Computed values

optB88-vdW run on cubic InTa₃ (Pm-3n, cubic) finished: density of states within about 0.4 eV of the Fermi energy = 1.242 states/eV per atom
DFT (PBEsol) run on tetragonal ordered Hf₀.₅Zr₀.₅Ir₂Zn (P4/mmm, tetragonal), substitutional tantalum impurity at the zirconium site, site fraction 1/4 (remark: doubtful) finished: density of states within about 0.4 eV of the Fermi energy = 0.400 states/eV per atom